HISS run on Si dangling bond (backed by three O) with added H near the interface of SiO2 on Si(110), z = 4.3 Å into amorphous SiO2, with z = 0 at interface 2 (remark: one site in one model; shallow levels aren't counted; a lower structure may be missing) finished: stable defect charge state q from VBM to CBM of Si = 0.00 e
HSE run on an O vacancy with added 2 H near the interface of Si4O5N2 on Si(001), 0.3 Å into the amorphous Si4O5N2 from interface 1 (remark: one site in one model; shallow levels aren't counted) finished: stable defect charge state q from VBM to CBM of Si = 0.00 e
HSE run on near-interfacial oxygen vacancy in the HfO2/Si(001) system, depth 3.8 Å in a-HfO2 from interface 1, top Si(001) face/HfO2, site bound to 4 Hf (remark: one site in one model; shallow levels aren't counted; a lower structure may be missing) finished: stable defect charge state q from VBM to CBM of Si = 2 e
r²SCAN run on Si dangling bond (backed by two Si and one O) with added H near the interface of HfO2/SiO2 on Si(001), 0.5 Å above the lower Si(001)/SiO2 interface, in the Si, interface 4 (remark: one site in one model; shallow levels aren't counted; a lower structure may be missing) finished: stable defect charge state q from VBM to CBM of Si = 0.00 e
r²SCAN run on interstitial hydrogen near the Si3N4/Si(001) heterointerface, 0.2 Å from interface 2 into the Si, q = +1: bonded to 1 N, q = -1: bonded to 1 Si (remark: one site in one model; shallow levels aren't counted; its depth differs with its charge) finished: stable defect charge state q from VBM to CBM of Si = 1 e